DFT results

Compound, Space group, System, Method, Remark, Result
a-In–Ga–Zn–O with cation ratio In:Ga:Zn = 5:1:3, -, "O atom (bonded to 4 In; 2.43 Å from the defect) at an O vacancy holding one H (charge -1; as H on metal; the missing O was bonded to 4 In; nearest metals In at 1.8 Å, In at 1.9 Å, In at 2.1 Å, In at 2.8 Å and Ga at 3.7 Å)", LAK on r2SCAN geometries, "such values missed their lab check; a learned potential made the glass; it may ionize in a larger cell; metals trap two of the electrons, and in HSE06 such forms are almost never as stable as charge +1", ¹⁷O NMR quadrupolar coupling parameter C_Q 2.33 MHz
4H-SiC, -, "silver dopant on a silicon site, 4H polytype, charge -2, spin 1/2, on the hexagonal site of Si, about C1 symmetry, nucleus: C with 3 Si at 1.81 to 1.83 Å and 1 Ag at 2.14 Å, 3.44 Å from the atom with the most spin", DD-PBE0 on HSE06 geometries, -, carbon-13 contact hyperfine coupling 25.6 MHz; b(¹³C) (where A∥ = a + 2b) 22.3 MHz; Voronoi spin population of the atom 0.226 electrons
bare (001) surface of monoclinic HfO2, -, "surface Hf atom (bonded to 5 O and H; 0.9 Å below the adsorbate-free surface's top heavy atom) beside reacted trisilylamine (split into H8NSi3 (on Hf and O) and H (on Hf)), surface concentration Γ = 0.95 nm⁻²", r2SCAN ΔSCF on r2SCAN+rVV10 geometries, "its lab check passed, but had no case like this; the surface is metastable, as it has a lower form; other products may be lower; less sure for a transition metal in a compound", "XPS chemical shift of Hf 4f7/2 from the substrate component -0.27 eV; initial-state contribution to the Hf 4f7/2 core-level shift relative to the substrate peak -0.38 eV; Hf 4f7/2 XPS shift due to final-state effects, measured from the substrate's own peak 0.11 eV"
gas-phase oxidative addition TaHCp2 + NH3 → TaH2(NH2)Cp2, -, -, r2SCAN-D4//ωB97X-D3(BJ), the same calculation in ωB97M-V missed its lab check on activation energies; strong spin-orbit coupling is left out, activation enthalpy ΔH‡ at 298 K for the triplet pathway from isolated reactants 104.0 kJ mol⁻¹
Pca2₁ ZrO2 with 3.12% Al on cation sites and 1.56% H on anion sites, -, "fully relaxed, one Zr31AlO63H special quasirandom structure (SQS), single-domain, x_1 along the long axis and x_3 along P, with P referenced to fluorite", DFT-LDA, not checked against measurements, piezoelectric coefficient e33 -1.94 C m⁻²; piezoelectric coefficient e31 -1.27 C m⁻²; piezoelectric coefficient e32 -1.76 C m⁻²; piezoelectric coefficient e15 -0.19 C m⁻²; piezoelectric coefficient e24 0.79 C m⁻²
cubic Y2O3, "Ia-3, no. 206", "defect pair of a silicon dopant on an yttrium site and a nitrogen dopant on an oxygen site, charge -2, C1 symmetry, local vibrational mode: the 2nd highest of 3, mainly a stretch of O-Si", HSE06 at r2SCAN's lattice, "its lab check passed, but had no case like this", harmonic frequency ω 711 cm-1
amorphous In-Ga oxide (In:Ga = 3:1), -, hydroxyl's O at interstitial H (charge -1; with two electrons trapped on metals), LAK on r2SCAN geometries, such values missed their lab check; a learned potential made the glass; most sites may ionize in a larger cell; some sites aren't minima in HSE06; some sites include a lasting rearrangement of the glass; most sites are probably less stable than at charge +1, "32-site mean of the magnitude of C_Q = eQV_zz/h for O-17 5.57 MHz; minimum magnitude of the ¹⁷O quadrupolar coupling constant C_Q over 32 sites 1.40 MHz; ¹⁷O C_Q magnitude (max of 32 sites) 7.72 MHz; ¹⁷O NQCC (C_Q) magnitude scatter (1σ, N = 32 sites) 1.30 MHz; average of abs(C_Q) for oxygen-17 over the 13 sites where it is bound to 2 In 6.15 MHz; average magnitude of C_Q = e²qQ/h for ¹⁷O over the 5 sites with a bonding environment of 2 In and 1 Ga 5.99 MHz"
Li interstitial in a-W36Si14N50, -, "inserted into the largest voids, then relaxed, average over sites", RPBE on r2SCAN geometries, "not checked against measurements; a learned potential made the glass; an estimate, as the glass settled further at some sites", formation energy in the Li-rich limit (bulk Li reference) -1.45 eV
"Si(110), with one H on each top Si atom", -, "etch step (*Si)(*SiH)2Si(NH2) + H2O(g) → (*Si)(*SiH)Si(NH2)(OH) + *SiH2 (H2O breaking the Si-Si chain bond), 1.25 nm² cell", HSE06-D3(BJ)//r2SCAN+rVV10, not checked against measurements, reactant adsorption energy (negative if bound) -0.29 eV; product energy relative to the separated reactants 0.43 eV; relative energy of the product at the best site found (separated reactants as zero) 0.41 eV
atomic S on the Si-terminated NbSi2(10-12) surface, -, "1.0 S atoms/nm², most stable site", rev-vdW-DF2, this method missed its lab check on pure metals, adsorption energy of S relative to H2S(g) − H2(g) (negative = exothermic) -2.22 eV
AlH3(N(CH3)3) adsorbed on Al-terminated RuAl(100) precovered with 13.0 F per nm², -, simulation cell of 1.07 nm² in the surface plane, rev-vdW-DF2, "this method missed its lab check on clean surfaces; the layer rearranges into a higher form than its reference, and a lower one may exist; an adsorbed state may be short-lived", energy of adsorption (negative = exothermic) -2.15 eV; change in adsorption energy relative to the clean surface (positive = weaker binding) -0.04 eV
clean anatase TiO2(101), -, "N atom (bonded to H and 2 C; donating an H bond to O) of intact adsorbed pyrrole, surface concentration Γ = 0.86 nm⁻²", r2SCAN ΔSCF on r2SCAN+rVV10 geometries, not checked against measurements, core-level N 1s binding-energy shift (relative to N bonded to H and 2 C in gaseous pyrrole) -0.74 eV; initial-state part of the N 1s shift (relative to N bonded to H and 2 C in gaseous pyrrole) 0.65 eV; final-state (screening) part of the N 1s shift (relative to N bonded to H and 2 C in gaseous pyrrole) -1.39 eV
bare Mo(110), -, "band of the rock of CH3 bonded to Mo and Si (the 3rd highest in wavenumber of 3 such; one mode per cell) at the reacting site before the step Cl* + SiMe3* → SiMe3Cl (earlier: SiMe3Cl dissociates at its bond to Cl), 1.1 nm² cell", DFT (PBEsol), such values missed their lab check in r2SCAN+rVV10, harmonic frequency ω 674 cm-1
SiH3CH3 on Si-terminated TaSi2(10-12) with 7.9 preadsorbed CH3O per nm², -, simulation cell of 1.53 nm² in the surface plane, RPBE//rev-vdW-DF2, the same calculation in rev-vdW-DF2 missed its lab check on clean surfaces; the surface itself rearranges; the layer rearranges into a lower form than its reference; an adsorbed state may be short-lived; it may split as it lands; the layer has a lower arrangement that the search missed; the search may have missed a lower arrangement of the layer; may include a further rebuilding of the surface, energy of adsorption (negative = exothermic) 0.12 eV
P on Ge's site with added H near the interface of pseudomorphic Si0.5Ge0.5 on Si(001), -, "3.5 Å deep in Si0.5Ge0.5, measured from interface 1", HISS, one site in one model; not checked against measurements, energy gain on capture of a free H atom (positive if bound) without change of the charge state +1 0.57 eV
reaction Rh(hfac)(CO)2* → Rh(CO)2* + hfac* on Rh(111) precovered with 7.6 O per nm², -, "1.57 nm² cell, hfac: hexafluoroacetylacetonate", harmonic transition-state theory on rev-vdW-DF2, "this method missed its lab check on clean surfaces' barriers; the layer has a lower arrangement that the search missed; the barrier may be too high, as the path starts above the reactants' lowest state; the layer rearranges into a higher form than its reference, and a lower one may exist; the search may have missed a lower arrangement of the layer; may be too fast, as any rise to the separated fragments isn't counted", log10 of the unblocked reaction probability per gas-surface encounter at 300 °C (no blocking by the layer) -11.9
TaN, P-62m, "ε-phase structure, in tension along [0001], other stresses relaxed", r2SCAN meta-GGA, -, volume change at 15% tensile strain 8.5 %; volume change at 17.5% tensile strain 10.1 %
clean Ni(111), -, "ordered monolayer of the alcohol C10H5F17O (R-OH → RO* + ½ H2, R = 1H,1H,2H,2H-perfluorodecyl), coverage 2.75 molecules nm⁻², 1 per surface cell", rev-vdW-DF2, this kind of calculation missed its lab check, "ML thickness (top atom of uncoated substrate to top atom of film, leaving out H) 11.7 Å"
"gallium zinc oxide (amorphous, 5 Ga per 1 Zn)", -, "Ga atom (bonded to 4 O; to 5 O without the defect; 2.19 Å from the defect) at an O vacancy holding two H (charge +2; as one H on metal and a hydroxyl; the missing O was bonded to 3 Ga; nearest metals Ga at 1.8 Å, Ga at 2.0 Å, Ga at 2.2 Å, Ga at 3.1 Å and Zn at 3.6 Å)", LAK on r2SCAN geometries, such values missed their lab check; a learned potential made the glass, ⁷¹Ga quadrupole coupling constant (C_Q) -21.5 MHz
amorphous Al2O3 with 7.2 OH per nm², -, "surface Al atom (bonded to 4 O; 3.0 Å below the adsorbate-free surface's top heavy atom) beside reacted ZrCp(NMe2)3 (turned into C11H24N3Zr (with H from the slab, on O)), coverage 0.45 per nm²", r2SCAN on r2SCAN+rVV10 geometries, "one small patch, and a learned potential made the glass; the surface is metastable, as it has a lower form; other products may be lower", "ground-state partial charge on Al from Bader analysis 2.48 e; net Bader charge of the core-ionized aluminum atom, core-hole charge included 2.94 e"
hydroxylated (0001) surface of wurtzite ZnO with 5.6 bridging OH groups per nm², -, "surface O atom (bonded to H and 2 Zn; 0.2 Å above the adsorbate-free surface's top heavy atom) beside intact adsorbed EtSH, surface concentration Γ = 0.92 nm⁻²", r2SCAN ΔSCF on r2SCAN+rVV10 geometries, "its lab check passed, but had no case like this; the slab has an unscreened polarization field; at best metastable, as a reacted form is lower; a bond of the surface opens", "O 1s XPS shift due to final-state effects, measured from the substrate's own peak 1.04 eV"
single Ni atom adsorbed on monolayer 1T-PtSe2, -, -, r2SCAN+rVV10, this method missed its lab check on metal adatoms, atomic adsorption energy with respect to the isolated atom (negative means binding) -2.711 eV
ordered Hf0.5Zr0.5O2, "Pc, no. 7", "lanthanum dopant on a zirconium site, M_tot = 3 μ_B at q = +2, M_tot = 2 μ_B at q = +1", HISS, the same atoms are lower as another defect; the spin is unsure; such values missed their lab check, "structural relaxation energy of the q = +2 state from the atomic positions of the q = +1 state 1.34 eV; Huang–Rhys factor S for relaxation in charge state +2 from the geometry of charge state +1 43; energy of the effective phonon mode at charge +2, 1D configuration coordinate for the +2/+1 transition 27 meV; structural relaxation energy of the q = +1 state from the atomic positions of the q = +2 state 1.50 eV; Huang–Rhys factor S for relaxation in charge state +1 from the geometry of charge state +2 45; energy of the effective phonon mode at charge +1, 1D configuration coordinate for the +2/+1 transition 29 meV"
amorphous In-Ga-Zn oxide (In:Ga:Zn = 2:3:1), -, "O atom (bonded to 2 Ga and 1 Zn at 1.83 to 1.99 Å), defect-free, quenched sample 5", LAK on r2SCAN geometries, such values missed their lab check; a learned potential made the glass, ¹⁷O NMR quadrupolar coupling parameter C_Q -3.12 MHz